| compound | symmetry | theory | average electron effective mass [mₑ] |
|---|---|---|---|
| CsPaV2O8 | P-3m1 | DFT-r2SCAN | 2.20 |
| In3O3N | R-3m | DFT-r2SCAN | 0.16 |
| CsRbBr2 | P4/mmm | r2SCAN+rVV10 | 0.32 |
| NaAg2InF6 | P21/c | DFT-r2SCAN | 0.50 |
| Sr4O3F2 | C2/m | DFT-r2SCAN | 0.53 |
| Mn3O2(BO3) | P2/m | r2SCAN+U | 0.33 |
| Li3Y2NpTe6 | C2/m | r2SCAN+rVV10 | 0.39 |
| CsTlMoBr6 | P-31c | r2SCAN+U+rVV10 | 9.50 |